First-principles data

With LC-ωPBE-D3(BJ)/SMD//B3LYP-D4 with no outer waters, we obtain for the aqueous conversion of [FeCl(OH)(H2O)4] (octahedral, quintet) to [FeCl(OH)(H2O)2] (tetrahedral, quintet) (liquid water as the balancing species) (remark: not checked against measurements) a standard Gibbs energy change at 25 °C of -20.9 kJ/mol. With LC-ωPBE-D3(BJ)/SMD//B3LYP-D4 with no outer waters, we obtain for the aqueous conversion of [MoO2(C2O4)(OH)(H2O)]⁻ (distorted octahedral, singlet, ligand bound by 2 carboxyl O) to [MoO2(C2O4)(OH)]⁻ (trigonal bipyramidal, singlet, ligand bound by 2 carboxyl O) (balanced by liquid water; ligand, in any protonation state: oxalate) (remark: not checked against measurements) a standard Gibbs energy change at 25 °C of -1.7 kJ/mol.